At the revPBE+D3(BJ) level, a Bi2 Ca1(001) slab (space group Cmcm) (6.8 Å film) shows a γ_surf of 1.00 J/m2.
At the SevenNet-0+D3(BJ) (machine-learned potential) level, an ilmenite-type LiNbO3(10-11) slab (space group R-3) (8.7 Å film) shows a γ_surf of 0.97 J/m2.